Simulation summary

When ZnAl2GeO6 (P-3m1) is calculated with r2SCAN+D3(BJ)-ATM, the computed bandgap is 0.00 eV.
When Rb2PdF2Br2 (Pmm2) is calculated with evGW@r2SCAN, the computed bandgap is 5.13 eV.
When SiC2N4 (Pn-3m) (P = 2 GPa) is calculated with HSE06, the computed bandgap is 5.57 eV.
When CuAl (Pnma) (lattice fixed to that of AuAl) is calculated with HSE06, the computed bandgap is 0.00 eV. Experiment gives unstrained CuAl (body-centered orthorhombic) a band gap of 0 eV (metallic, no gap).